First-principles data

We ran DFT (r2SCAN) on Y₄Ni₂Ag₅ (P2/m) and found that its CIELAB lightness is 80, its CIELAB a* is -1, its colour coordinate b* is 6 and its CIE 1976 a,b chroma is 6.
We ran DFT (r2SCAN) on Y₂Rh₃PdGe₄ (P-4m2) and found that its CIELAB lightness is 75, its CIELAB a* is 6, its colour coordinate b* is 8 and its CIE 1976 a,b chroma is 10.
When BaCu₂Zn₅ (Immm) is calculated with DFT (r2SCAN), the CIELAB lightness is 90, the CIELAB a* is -1, the colour coordinate b* is 4 and the CIE 1976 a,b chroma is 4.
When Ni₅Zn₂Ga (I4/mmm) is calculated with DFT (r2SCAN), the CIELAB lightness is 81, the CIELAB a* is 0.00, the colour coordinate b* is 11 and the CIE 1976 a,b chroma is 11.
We ran DFT (r2SCAN) on Nb4Pt (C2/m) and found that its CIELAB lightness is 84, its CIELAB a* is 0.00, its colour coordinate b* is 4 and its CIE 1976 a,b chroma is 4.
When Sr2InSbP (P21/m) is calculated with r2SCAN+rVV10, the CIELAB lightness is 63, the CIELAB a* is 6, the colour coordinate b* is -6 and the CIE 1976 a,b chroma is 8.
We ran DFT (r2SCAN) on Ba₂PtGa₇ (P-4m2) and found that its CIELAB lightness is 82, its CIELAB a* is 0.00, its colour coordinate b* is 3 and its CIE 1976 a,b chroma is 3.
We ran DFT (r2SCAN) on ThCoSi3 (I4mm) and found that its CIELAB lightness is 79, its CIELAB a* is 1, its colour coordinate b* is 1 and its CIE 1976 a,b chroma is 2.
When CeYSeS (R3m) is calculated with DFT (r2SCAN), the CIELAB lightness is 75, the CIELAB a* is -2, the colour coordinate b* is 23 and the CIE 1976 a,b chroma is 23.
When Sr₄Ag₅Zn₂ (P2/m) is calculated with DFT (r2SCAN), the CIELAB lightness is 86, the CIELAB a* is -2, the colour coordinate b* is 5 and the CIE 1976 a,b chroma is 5.
We ran DFT (r2SCAN) on SrGaGe₃ (P2₁/m) and found that its CIELAB lightness is 74, its CIELAB a* is -2, its colour coordinate b* is -2 and its CIE 1976 a,b chroma is 3.
We ran DFT (r2SCAN) on Ba₂MgIr₂Ga (Ibam) and found that its CIELAB lightness is 77, its CIELAB a* is 2, its colour coordinate b* is -3 and its CIE 1976 a,b chroma is 3.
We ran DFT (r2SCAN) on SrMg₃Zn (P2₁/m) and found that its CIELAB lightness is 89, its CIELAB a* is 0.00, its colour coordinate b* is 1 and its CIE 1976 a,b chroma is 1.
When NbV₆W₅ (Immm) is calculated with DFT (r2SCAN), the CIELAB lightness is 80, the CIELAB a* is 0.00, the colour coordinate b* is 1 and the CIE 1976 a,b chroma is 1.
When NbVMoFe (F-43m) is calculated with DFT (r2SCAN), the CIELAB lightness is 81, the CIELAB a* is 2, the colour coordinate b* is 1 and the CIE 1976 a,b chroma is 2.
We ran DFT (r2SCAN) on MoRhPd₂ (P4mm) and found that its CIELAB lightness is 86, its CIELAB a* is 1, its colour coordinate b* is -1 and its CIE 1976 a,b chroma is 1.
We ran DFT (r2SCAN) on Sr₂RhPd₃Ga₄ (P-4m2) and found that its CIELAB lightness is 85, its CIELAB a* is -1, its colour coordinate b* is 10 and its CIE 1976 a,b chroma is 10.
When Ag₃ZnAl₂ (Pmmn) is calculated with DFT (r2SCAN), the CIELAB lightness is 86, the CIELAB a* is -1, the colour coordinate b* is 0.00 and the CIE 1976 a,b chroma is 1.
When V₂RhC (R3m) is calculated with DFT (r2SCAN), the CIELAB lightness is 84, the CIELAB a* is 0.00, the colour coordinate b* is 2 and the CIE 1976 a,b chroma is 2.
We ran DFT (r2SCAN) on Li₂CdPb (Fm-3m) and found that its CIELAB lightness is 92, its CIELAB a* is -1, its colour coordinate b* is 0.00 and its CIE 1976 a,b chroma is 1.
We ran DFT (r2SCAN) on SrIr₂Sn₂ (I4/mmm) and found that its CIELAB lightness is 71, its CIELAB a* is 2, its colour coordinate b* is 3 and its CIE 1976 a,b chroma is 3.
We ran DFT (r2SCAN) on SrMg₃Pd (Pm-3m) and found that its CIELAB lightness is 77, its CIELAB a* is -1, its colour coordinate b* is 0.00 and its CIE 1976 a,b chroma is 1.
We ran DFT (r2SCAN) on YCo₄Si₆ (I-42m) and found that its CIELAB lightness is 74, its CIELAB a* is -1, its colour coordinate b* is -2 and its CIE 1976 a,b chroma is 2.
When La₂MgGa₃Al₄ (P-4m2) is calculated with DFT (r2SCAN), the CIELAB lightness is 80, the CIELAB a* is 0.00, the colour coordinate b* is -2 and the CIE 1976 a,b chroma is 2.